Simulation summary

Within LAK with a full core hole on r²SCAN geometries, an O atom (neighbours Zn at 1.87 Å (which has 4 O), Zn at 1.88 Å (4 O), Zn at 1.93 Å (4 O); 2.94 Å from the defect) at an O vacancy (charge 0; the missing O was bonded to 2 In and 1 Zn; nearest metals In at 2.0 Å, In at 2.1 Å, Zn at 2.6 Å, Zn at 2.8 Å and Zn at 3.4 Å) in non-crystalline In-Zn oxide of metal composition In:Zn = 1:3 (remark: such values missed their lab check; a learned potential made the glass; it may ionize in a larger cell) is found to have an O K-edge XAS onset shift vs. the same atom in the defect-free structure of -0.20 eV and a shift in the center of gravity of the O K-edge absorption relative to the same atom without the defect of 0.05 eV.